low-density amorphous InGaZnO4 (4.75 g/cm³), O atom (bonded to 2 In and 1 Ga; 3.99 Å from the defect) at an O vacancy (charge +2; the missing O was bonded to 1 In, 1 Ga and 1 Zn; nearest metals Zn at 2.0 Å, In at 2.3 Å, Ga at 2.9 Å, Zn at 3.2 Å and Ga at 3.3 Å)
functional: HSE06 on r²SCAN geometries
remark: such values missed their lab check; a learned potential made the glass
quadrupole coupling C_Q of ¹⁷O: 4.77 MHz